Computed values

We ran PBEsol on HSE06 geometries on a Ni-for-Zn substitution in zinc oxide (ZnO) (charge state +1, total spin 3/2, approximate point group C3v) and found that its net spin on all the Ni atoms is 1.84 electrons, its net spin on all the O atoms is 1.04 electrons and its net spin on all the Zn atoms is 0.12 electrons.

When Ni on Si's site in diamond cubic Si [Fd-3m] (charge +1, spin 1/2, about C3v symmetry) is calculated with hybrid DFT (HSE06) (remark: sensitive to the k-mesh), the net spin on all the Ni atoms is 0.34 electrons and the net spin on all the Si atoms is 0.66 electrons.